single Ir atom on freestanding monolayer h-BN with one B vacancy, where it lands
functional: r2SCAN+rVV10
remark: this method missed its lab check
perpendicular distance from the mid-plane of the sheet: 1.23 Å

one Na atom on free-standing monolayer 1H-MoSe2 with one Mo vacancy, where it lands
functional: r2SCAN+rVV10
remark: this method missed its lab check
perpendicular distance from the mid-plane of the sheet: 3.58 Å

one Cu adatom on free-standing monolayer 1H-MoS₂ with two S vacancies, one per face at the closest possible separation, under 4% biaxial tensile strain, at the transition state for passing through
functional: r2SCAN+rVV10
perpendicular distance from the mid-plane of the sheet: 0.00 Å
electrons lost by Cu according to Bader charge analysis: -0.48 e
Hirshfeld magnetic moment of Cu: 0.01 Bohr magnetons
net spin magnetization: 1 Bohr magnetons
shortest Cu–Mo distance d_min: 2.27 Å
E_def of the sheet: 1.54 eV

one Au atom on free-standing monolayer h-BN with a single B vacancy whose 3 rim atoms are replaced by O, where it lands
functional: r2SCAN+rVV10
remark: this method missed its lab check
perpendicular distance from the mid-plane of the sheet: 2.40 Å

single Ni atom on suspended graphene with a one-ring pore (six C atoms removed) and N substituted at its 6 rim sites, where it lands
functional: r2SCAN+rVV10
remark: this method missed its lab check
perpendicular distance from the mid-plane of the sheet: 0.00 Å

Sn single atom on defective free-standing 1H-MoSe₂ monolayer with one missing Mo atom, at its deepest site
functional: r2SCAN+rVV10
perpendicular distance from the mid-plane of the sheet: 0.00 Å
electrons lost by Sn according to Bader charge analysis: 1.31 e
Hirshfeld magnetic moment of Sn: 0.05 Bohr magnetons
net spin magnetization: 2 Bohr magnetons
shortest Sn–Se distance d_min: 2.65 Å

single In atom on freestanding pristine monolayer TiS₂ in the 1T phase, at the transition state for passing through
functional: r2SCAN+rVV10
perpendicular distance from the mid-plane of the sheet: 0.00 Å
electrons lost by In according to Bader charge analysis: 1.17 e
Hirshfeld magnetic moment of In: 0.04 Bohr magnetons
net spin magnetization: 3 Bohr magnetons
shortest In–S distance d_min: 2.41 Å
shortest In–Ti distance d_min: 2.62 Å

one Rh atom on free-standing monolayer 1H-MoS2 with two neighbouring empty S columns, at the transition state for passing through
functional: r2SCAN+rVV10
perpendicular distance from the mid-plane of the sheet: 0.14 Å
electrons lost by Rh according to Bader charge analysis: -0.58 e
Hirshfeld magnetic moment of Rh: 0.05 Bohr magnetons
net spin magnetization: 1 Bohr magnetons
shortest Rh–Mo distance d_min: 2.30 Å
E_def of the sheet: 2.72 eV

Mo adatom on freestanding pristine 1H-WSe₂ monolayer, biaxially stretched by 2%, at its deepest site
functional: r2SCAN+rVV10
perpendicular distance from the mid-plane of the sheet: 0.00 Å
electrons lost by Mo according to Bader charge analysis: 0.86 e
Hirshfeld magnetic moment of Mo: 0.00 Bohr magnetons
net spin magnetization: 0 Bohr magnetons
shortest Mo–Se distance d_min: 2.52 Å
shortest Mo–W distance d_min: 2.56 Å

one Fe atom on a perfect GaSe monolayer without a substrate, at the transition state for passing through
functional: r2SCAN+rVV10
perpendicular distance from the mid-plane of the sheet: 4.07 Å
electrons lost by Fe according to Bader charge analysis: 0.32 e
Hirshfeld magnetic moment of Fe: 3.66 Bohr magnetons
net spin magnetization: 4 Bohr magnetons
shortest Fe–Se distance d_min: 2.55 Å
E_def of the sheet: 0.05 eV

one Ga atom on free-standing graphene with a trivacancy, at the transition state for passing through
functional: r2SCAN+rVV10
remark: the path didn't fully converge
perpendicular distance from the mid-plane of the sheet: 1.27 Å
electrons lost by Ga according to Bader charge analysis: 0.77 e
shortest Ga–C distance d_min: 2.02 Å
E_def of the sheet: 0.67 eV

one Ca atom on free-standing graphene with a single C vacancy, at the transition state for passing through
functional: r2SCAN+rVV10
perpendicular distance from the mid-plane of the sheet: 0.18 Å
electrons lost by Ca according to Bader charge analysis: 1.33 e
Hirshfeld magnetic moment of Ca: 0.01 Bohr magnetons
net spin magnetization: 0 Bohr magnetons
shortest Ca–C distance d_min: 2.01 Å
E_def of the sheet: 4.72 eV

one Al atom on a perfect GaS monolayer without a substrate, at the transition state for passing through
functional: r2SCAN+rVV10
perpendicular distance from the mid-plane of the sheet: 0.23 Å
electrons lost by Al according to Bader charge analysis: 1.77 e
Hirshfeld magnetic moment of Al: 0.17 Bohr magnetons
net spin magnetization: 1 Bohr magnetons
shortest Al–S distance d_min: 2.27 Å
shortest Al–Ga distance d_min: 2.38 Å

single Ti atom on freestanding pristine monolayer ZrS₂ in the 1T phase, at the transition state for passing through
functional: r2SCAN+rVV10
perpendicular distance from the mid-plane of the sheet: 0.55 Å
electrons lost by Ti according to Bader charge analysis: 1.43 e
Hirshfeld magnetic moment of Ti: 0.07 Bohr magnetons
net spin magnetization: 0 Bohr magnetons
shortest Ti–S distance d_min: 2.33 Å
shortest Ti–Zr distance d_min: 2.70 Å

lone zinc atom on a free-standing one-layer 1H-WSe₂ membrane with a small pore of two neighbouring missing Se columns, at the transition state for passing through
functional: r2SCAN+rVV10
perpendicular distance from the mid-plane of the sheet: 0.00 Å
electrons lost by Zn according to Bader charge analysis: 0.06 e
Hirshfeld magnetic moment of Zn: 0.00 Bohr magnetons
net spin magnetization: 0 Bohr magnetons
shortest Zn–W distance d_min: 2.47 Å
E_def of the sheet: 2.65 eV

single lead atom on free-standing graphene with a four-atom vacancy centred on one C with its three neighbours, its 6 edge atoms each bonded to one H, where it lands
functional: r2SCAN+rVV10
remark: this method missed its lab check
perpendicular distance from the mid-plane of the sheet: 1.78 Å

Pd on free-standing pristine graphene under +4% biaxial strain (tensile), at the transition state for passing through
functional: r2SCAN+rVV10
perpendicular distance from the mid-plane of the sheet: 0.51 Å
electrons lost by Pd according to Bader charge analysis: 0.48 e
Hirshfeld magnetic moment of Pd: 0.04 Bohr magnetons
net spin magnetization: 0 Bohr magnetons
shortest Pd–C distance d_min: 1.93 Å
E_def of the sheet: 12.21 eV

one zinc atom on free-standing graphene with a single carbon vacancy whose 3 rim atoms are replaced by nitrogen, at the transition state for passing through
functional: r2SCAN+rVV10
perpendicular distance from the mid-plane of the sheet: 0.04 Å
electrons lost by Zn according to Bader charge analysis: 1.18 e
Hirshfeld magnetic moment of Zn: 0.00 Bohr magnetons
net spin magnetization: 0 Bohr magnetons
shortest Zn–N distance d_min: 1.72 Å
E_def of the sheet: 1.66 eV

Li single atom on defective free-standing 1H-WS₂ monolayer with one missing W atom, at the transition state for passing through
functional: r2SCAN+rVV10
perpendicular distance from the mid-plane of the sheet: 1.87 Å
electrons lost by Li according to Bader charge analysis: 0.87 e
Hirshfeld magnetic moment of Li: 0.00 Bohr magnetons
net spin magnetization: 1 Bohr magnetons
shortest Li–S distance d_min: 2.19 Å
E_def of the sheet: 0.49 eV

single Sr atom on freestanding pristine monolayer TiS₂ in the 1T phase, where it lands
functional: r2SCAN+rVV10
remark: this method missed its lab check
perpendicular distance from the mid-plane of the sheet: 3.25 Å

single Ir atom on freestanding pristine monolayer 1H-MoSe₂, where it lands
functional: r2SCAN+rVV10
remark: this method missed its lab check
perpendicular distance from the mid-plane of the sheet: 2.71 Å

single In atom on freestanding pristine monolayer 1H-MoTe₂, where it lands
functional: r2SCAN+rVV10
remark: this method missed its lab check
perpendicular distance from the mid-plane of the sheet: 4.10 Å

one Ru atom on a free-standing 1H-WS₂ monolayer with a top-bottom S vacancy pair at the closest possible separation, where it lands
functional: r2SCAN+rVV10
remark: this method missed its lab check
perpendicular distance from the mid-plane of the sheet: 1.99 Å

one Cu atom on free-standing pristine monolayer 1H-WSe2, at 4% biaxial tension, where it lands
functional: r2SCAN+rVV10
remark: this method missed its lab check
perpendicular distance from the mid-plane of the sheet: 2.65 Å